{"formula": "KHgF", "sg": "P4/nmm", "xc": "DFT-r2SCAN", "formation energy per atom [eV atom⁻¹]": -1.88}
{"formula": "Cs2MnI5Br", "sg": "I4mm", "xc": "DFT-HSE06", "formation energy per atom [eV atom⁻¹]": -1.12}
{"formula": "BiSeZr", "sg": "Immm", "xc": "optB88-vdW", "formation energy per atom [eV atom⁻¹]": -0.79}
{"formula": "Cl6Li2RbY", "sg": "R-3", "xc": "DFT-r2SCAN", "formation energy per atom [eV atom⁻¹]": -2.36}
{"formula": "ordered Sr0.5Ca0.5Fe2Ge2", "sg": "Cmmm", "xc": "DFT-PBEsol", "formation energy per atom [eV atom⁻¹]": -0.34}
{"formula": "BeCu2", "sg": "I4/mmm", "xc": "PET-OMat-S (machine-learned potential)", "formation energy per atom [eV atom⁻¹]": -0.08}
{"formula": "LaPt4Pd", "sg": "P-6m2", "xc": "AM05+SOC", "remark": "doubtful: it includes the strain energy of another functional's geometry", "formation energy per atom [eV atom⁻¹]": -0.67}
{"formula": "C40 VSi2", "sg": "P6222", "xc": "SevenNet-l3i5 (machine-learned potential)", "formation energy per atom [eV atom⁻¹]": -0.50, "observed": "formation enthalpy -122.2 kJ/mol (hexagonal, 298 K)"}
{"formula": "ScAgPb", "sg": "F-43m", "xc": "DFT-HSE06", "remark": "doubtful: it includes the strain energy of another functional's geometry", "formation energy per atom [eV atom⁻¹]": -0.32}
{"formula": "GaIr7", "sg": "Fm-3m", "xc": "DFT-r2SCAN", "formation energy per atom [eV atom⁻¹]": -0.08}
{"formula": "Cr3Si-type Mo3Pt", "xc": "TM", "formation energy per atom [eV atom⁻¹]": -0.09}
{"formula": "Cl2CsIn", "sg": "C2/c", "xc": "PET-OMat-S (machine-learned potential)", "remark": "doubtful: it relaxed to a cell whose proportions differ from the given one's by over 8%", "formation energy per atom [eV atom⁻¹]": -1.55}
{"formula": "Sc3Ru2In3", "sg": "P-62m", "xc": "r²SCAN+D3(BJ)+SOC", "formation energy per atom [eV atom⁻¹]": -0.51}
{"formula": "BeHgTe4Zn2", "sg": "P-42m", "xc": "DFT-r2SCAN", "formation energy per atom [eV atom⁻¹]": -0.42}
{"formula": "Ag5O3Zr", "sg": "P31m", "xc": "DFT-HSE06", "formation energy per atom [eV atom⁻¹]": -0.79}
{"formula": "AgLaTe2", "sg": "P-42_1m", "xc": "DFT-HSE06", "formation energy per atom [eV atom⁻¹]": -1.21}
{"formula": "GeLa2Ni3", "sg": "P-6m2", "xc": "MS0", "formation energy per atom [eV atom⁻¹]": -0.47}
{"formula": "Ba5Sb4", "sg": "Cmce", "xc": "DFT-r2SCAN", "formation energy per atom [eV atom⁻¹]": -1.31}
{"formula": "ordered Mg0.5Cd0.5HOCl", "sg": "P3m1", "xc": "TPSS", "formation energy per atom [eV atom⁻¹]": -1.42}
{"formula": "B4MgSc", "sg": "Pmmm", "case": "superlattice, 1/1 stacking", "xc": "DFT-r2SCAN", "formation energy per atom [eV atom⁻¹]": -0.55}
{"formula": "GaMg2Pd3", "sg": "P-3m1", "xc": "DFT-r2SCAN", "formation energy per atom [eV atom⁻¹]": -0.72}
{"formula": "PtAuBi3", "sg": "P21/m", "xc": "DFT-HSE06", "formation energy per atom [eV atom⁻¹]": -0.17}
{"formula": "MgLa2ZrO6", "sg": "R-3", "xc": "SOGGA", "formation energy per atom [eV atom⁻¹]": -3.34}
{"formula": "Hf2PtSe4Te2", "sg": "P3m1", "xc": "DFT-HSE06", "remark": "doubtful: it includes the strain energy of another functional's geometry", "formation energy per atom [eV atom⁻¹]": -1.06}
{"formula": "InB3N4", "sg": "P-4m2", "xc": "DFT-PBEsol", "formation energy per atom [eV atom⁻¹]": -0.58}
{"formula": "In4PBi2Sb", "sg": "P-4m2", "xc": "DFT-r2SCAN", "formation energy per atom [eV atom⁻¹]": -0.14}
{"formula": "gadolinium nickelate", "sg": "R-3c", "xc": "DFT-r2SCAN", "remark": "doubtful: the cells may be in different spin or electronic states, so their differences needn't come from the stated change", "formation energy per atom [eV atom⁻¹]": -2.47}
{"formula": "Ge2Hf3SiZr3", "sg": "P-62m", "xc": "PET-OMat-S (machine-learned potential)", "formation energy per atom [eV atom⁻¹]": -0.71}
{"formula": "L12 AuPd3", "xc": "LAK", "formation energy per atom [eV atom⁻¹]": -0.08}
{"formula": "CoFe2Ni3Pt6", "sg": "C2/m", "xc": "DFT-PBEsol", "formation energy per atom [eV atom⁻¹]": -0.14}
{"formula": "ordered RbTa0.5Nb0.5O3", "sg": "R3m", "xc": "DFT-PBEsol", "formation energy per atom [eV atom⁻¹]": -2.63}
{"formula": "HgI4In2Sn", "sg": "C2/m", "xc": "DFT-HSE06", "formation energy per atom [eV atom⁻¹]": -0.51}